Q: What does r²SCAN with independent particles and HSE06's gap, at 589 nm give for rutile GeO2 in P42/mnm (gap: HSE06, wavelength: 589, thickness: 500)?
A: The n at 589 nm (for ħω < direct Eg) is 1.934 and the optical birefringence at λ = 589 nm (provided ħω is below the direct bandgap) is 0.074.

Task: estimate the r2SCAN meta-GGA result for cubic MgS4Tb2 in Fd-3m, cubic.
Answer: modulus of rigidity (G) 26 GPa and Young's modulus 70 GPa